DFT results

Si(NH2)3-NHSiH3 + H3O⁺ acid hydrolysis reaction in water (Si–N cleavage, silicon nitride cluster model), 1 M etchant, 3 more waters treated explicitly, associative channel
functional: ωB97M-V/SMD//B3LYP-D4
remark: this method missed its lab check
Gibbs energy of the seventh transition state relative to the separated reactants (Si-N breaks, 25 °C): -52.8 kJ/mol
Gibbs energy of the product complex relative to the separated reactants (25 °C): -111.2 kJ/mol

the aqueous cleavage of the Si-N bond of Si(NH2)2(OH)-NHSiH3 (a cluster model of silicon nitride) by water (helped by H2PO4⁻), 3 further explicit waters, etchant at 1 mol/L, associative path
functional: PBE0-D3(BJ)/SMD//B3LYP-D4
remark: this method missed its lab check
Gibbs energy of the seventh transition state relative to the separated reactants (H transfer, 25 °C): -9.1 kJ/mol
Gibbs energy of the seventh intermediate relative to the separated reactants (adduct, 25 °C): -19.4 kJ/mol
Gibbs energy of the eighth transition state relative to the separated reactants (Si-N breaks, 25 °C): -3.6 kJ/mol
Gibbs energy of the product complex relative to the separated reactants (25 °C): -60.7 kJ/mol